When the reaction 1/2 [RuCl4]2(g) → Ru(s) + 2 Cl2(g) is calculated with optB88-vdW//rev-vdW-DF2 (remark: this method missed its lab check, putting depositions too far uphill), the electronic reaction energy is 2.26 eV, the reaction free energy with each gas at 1 bar (200 °C) is 1.32 eV, the reaction free energy with each gas at 1 bar (300 °C) is 1.14 eV and the reaction free energy with each gas at 1 bar (400 °C) is 0.96 eV. When the reaction 1/2 [IrCl3]2(g) + 3/2 SiH(CH3)3(g) → Ir(s) + 3/2 SiCl(CH3)3(g) + 3/2 HCl(g) is calculated with rev-vdW-DF2 (remark: this method missed its lab check, putting depositions too far uphill), the electronic reaction energy is -3.45 eV, the reaction free energy with each gas at 1 bar (200 °C) is -4.04 eV, the reaction free energy with each gas at 1 bar (300 °C) is -4.16 eV and the reaction free energy with each gas at 1 bar (400 °C) is -4.27 eV. We ran r2SCAN+rVV10//rev-vdW-DF2 on the reaction MoF5(g) + 5/8 Si2H6(g) → Mo(s) + 5/4 SiF4(g) + 15/8 H2(g) (remark: this method missed its lab check, putting depositions too far uphill) and found that its electronic reaction energy is -6.15 eV, its reaction free energy with each gas at 1 bar (200 °C) is -6.64 eV, its reaction free energy with each gas at 1 bar (300 °C) is -6.73 eV and its reaction free energy with each gas at 1 bar (400 °C) is -6.83 eV. We ran r2SCAN+rVV10//rev-vdW-DF2 on the reaction Ti(CH3CH(CH3)O)4(g) + 2 SiH4(g) → TiSi2(s) + 4 CH3C(CH3)O(g) + 6 H2(g) (remark: this method missed its lab check, putting depositions too far uphill) and found that its electronic reaction energy is 5.82 eV, its reaction free energy with each gas at 1 bar (200 °C) is 0.33 eV, its reaction free energy with each gas at 1 bar (300 °C) is -0.65 eV and its reaction free energy with each gas at 1 bar (400 °C) is -1.63 eV.